Simulation summary

2H-tungsten ditelluride (0001)
functional: r2SCAN+rVV10
ionization energy: 4.8 eV

Na4Eu(CN2)3 (Im-3m)
functional: PBEsol+U
electronic permittivity: 3.49
lowest optical vibration: 72 cm⁻¹
highest vibration at Γ, with the longitudinal shift: 2090 cm⁻¹
polar coupling factor 1/ε∞ − 1/ε0: 0.208